When wurtzite AlN with 4.17% B on the cation sublattice ((0001) film at +2% biaxial strain, one quasi-random Al46B2N48 cell, single domain) is calculated with DFT-r2SCAN (remark: not checked against measurements), the piezoelectric constant e33 is 1.84 C/m², the piezoelectric constant e31 is -0.43 C/m², the piezoelectric constant e15 is -0.09 C/m² and the piezoelectric constant e31,f of a clamped film is -1.02 C/m².